Simulation summary

the reaction MoO2Br2* → MoOBr2* + O* on Mo(110) precovered with 6.2 O per nm², 1.12 nm² cell by rev-vdW-DF2 (remark: the layer rearranges into a higher form than its reference, and a lower one may exist) -> breaking Mo-O bond distance at the TS 2.72 angstrom, magnitude of the TS imaginary frequency with the slab atoms held fixed 56 cm-1, Bader charge on the adsorbate in the transition state (net) -2.13 e, zero-point energy correction to the forward activation energy -0.02 eV
SiF3N(CH3)2 adsorbed on Si-terminated CoSi2(111) by RPBE//rev-vdW-DF2 (remark: the same calculation in rev-vdW-DF2 missed its lab check) -> E_ads (negative if bound) 0.38 eV, formation energy relative to CH4(g), NH3(g), SiH4(g), HF(g) and H2(g) -1.27 eV
interstitial-site C at the 22° asymmetric boundary joining (10 -9 -1 7) and (5 -11 6 7) grain surfaces in Ru (hcp), 101 sites prescreened with a machine-learned potential, this one at rank 9 from the most stable, 0.84 solute atoms per square nanometre by RPBE (remark: not checked against measurements; it moved off that site as it relaxed) -> ΔE_seg (reference: solute at its most stable site in bulk Ru, negative = favourable) -1.38 eV
HI on clean α-Al2O3(0001), coverage 0.73 per nm², reacted: split into I (on Al) and H (on O), 1 I-H bond opened by ωB97M-V//r2SCAN+rVV10 (remark: not checked against measurements; other products may be lower) -> ΔE_ads, reactive, from the gas phase (exothermic < 0) -2.12 eV
low-density amorphous InGaZnO4 (4.75 g/cm³), Zn atom (bonded to 4 O at 1.94 to 2.03 Å), quenched, defect-free, sample ID 4 by r2SCAN with semicore states (remark: such values missed their lab check; a learned potential made the glass) -> ⁶⁷Zn quadrupolar coupling constant C_Q 44.5 MHz
HI on the Ru/Si-terminated CsCl-type RuSi(110) surface by rev-vdW-DF2 -> shortest adsorbate-to-substrate I–Ru bond distance 2.75 angstrom, I–H bond distance in the adsorbate 1.65 angstrom
the gas-phase protolysis AlCl3 + (CH3)2NNH2 → Al(CH3N(CH3)NH)Cl2 + HCl by PW6B95-D3(BJ)//ωB97X-D3(BJ) -> ΔH of reaction at 298 K 28.7 kJ mol⁻¹
a-SiO2 with a surface OH coverage of 4.1 per nm², reaction O-H* + Mo(NMe2)4 → O-Mo(NMe2)3* + HNMe2 (Mo(NMe2)4 = tetrakis(dimethylamido)molybdenum) at a full inhibitor layer of acetic acid (bound by AcOH + OH* → C2H3O2* + H2O; 3.4 per nm²), slab cell with a surface area of 1.45 nm² by rev-vdW-DF2//r2SCAN+rVV10 (remark: not checked against measurements; one patch of a glass that a learned potential made; the slab has a lower form) -> E(adsorbed products) − E(separated reactants) -0.33 eV, energy of the separated products relative to the separated reactants 0.04 eV
clean TiN(100) surface, F atom (bonded to Si, and to Ti of the surface; one of 4 alike) of intact adsorbed SiF4, areal coverage of 0.86 per square nanometer by RPBE ΔSCF on r2SCAN+rVV10 geometries (remark: not checked against measurements) -> F 1s binding energy shift relative to F bonded to Si in gas-phase SiF4 (work function of the adsorbate-free surface added) -4.85 eV
H-terminated GaN(0001)-(2×2) with N adatoms, reaction CH3(g) + H* → CH4(g) (abstraction by a radical) at a surface N adatom, lateral cell area of 1.05 nm² by transition-state theory on RPBE//r2SCAN+rVV10 (remark: r2SCAN+rVV10 missed its lab check on barriers; a higher saddle may lie on the way; the barrier may be largely the molecule's release from another site) -> lg(r/s⁻¹) per free surface site, gas → TS, 1 Torr, 700 °C 1.9, lg(r/s⁻¹) per free surface site, gas → TS, 1 Torr, 900 °C 2.3, lg(r/s⁻¹) per free surface site, gas → TS, 1 Torr, 1100 °C 2.7
splitting of the silicon model compound Si(OH)3-SiH3 at the Si-Si bond by H3PO4 in water, 3 extra explicit H2O, [etchant] = 1 M, associative pathway by ωB97M-V/SMD//B3LYP-D4 (remark: this method missed its lab check) -> gas-phase electronic energy component of the Gibbs free energy of activation at 25 °C -26.8 kJ mol⁻¹, implicit solvation contribution to the free energy barrier at 25 °C 62.5 kJ mol⁻¹, ZPE contribution to ΔG‡ at 25 °C 4.7 kJ mol⁻¹, thermal correction to ΔH‡ at 25 °C (ZPE not included) -3.8 kJ mol⁻¹, ΔG‡ − ΔH‡ at 25 °C (entropic term, −TΔS‡) 61.4 kJ mol⁻¹
wurtzite Al0.75Sc0.25N with La on 8.33% of the cation sites, (0001) film at 0% biaxial strain, one quasi-random Al32Sc12La4N48 cell, single domain by r²SCAN (remark: not checked against measurements) -> elastic modulus C11 270 GPa, elastic modulus C12 138 GPa, elastic modulus C13 116 GPa, elastic modulus C33 233 GPa, elastic modulus C44 83 GPa
zinc-blende BP (space group F-43m), Mo on B's site, in the growth that favours it most, with chemical potentials relative to the elements of -0.75 eV for Mo and -0.3 eV for B by r2SCAN with HSE06 band edges (remark: not converged with the cell's size; not checked against measurements) -> formation energy (charge +2, Fermi level at VBM) 5.13 eV, formation energy (charge +1, Fermi level at VBM) 4.61 eV, formation energy (charge 0, Fermi level at VBM) 5.46 eV, formation energy (charge -1, Fermi level at VBM) 6.90 eV, defect formation enthalpy with the Fermi energy at midgap 5.46 eV
amorphous HfO2 with 6.7 OH per nm², N atom (bonded to H, C and N) of intact adsorbed 1,2,4-triazole, coverage 0.84 per nm² by r2SCAN ΔSCF on r2SCAN+rVV10 geometries (remark: its lab check passed, but had no case like this; one small patch, and a learned potential made the glass) -> BE(N 1s) relative to E_vac of the surface prior to adsorption (single-line experimental calibration) 406.42 eV
amorphous In-Ga-Zn oxide (In:Ga:Zn = 3:1:1), O atom (neighbours In at 2.09 Å (which has 5 O), In at 2.12 Å (5 O), In at 2.12 Å (5 O); 2.35 Å from the defect) at an O vacancy (charge 0; the missing O was bonded to 3 In and 1 Ga; nearest metals In at 1.7 Å, Ga at 1.7 Å, In at 2.6 Å, In at 2.8 Å and In at 3.5 Å) by LAK on r2SCAN geometries (remark: such values missed their lab check; a learned potential made the glass) -> C_Q(¹⁷O) 4.37 MHz, asymmetry parameter η of the electric field gradient tensor 0.58
zinc-blende GeSi (space group F-43m), C on Si's site, ordered model, neutral, 1e20 defects/cm³ by r2SCAN + T-matrix and Boltzmann transport (remark: this method missed its lab check; the real, disordered material conducts heat much less well) -> average mass-only phonon-defect scattering rate at 0.5 THz 0.00047 ns⁻¹, average mass-only phonon-defect scattering rate at 1 THz 0.0077 ns⁻¹, average mass-only phonon-defect scattering rate at 1.5 THz 0.042 ns⁻¹, average mass-only phonon-defect scattering rate at 2 THz 0.16 ns⁻¹, average mass-only phonon-defect scattering rate at 3 THz 1.8 ns⁻¹, average mass-only phonon-defect scattering rate at 4 THz 2.9 ns⁻¹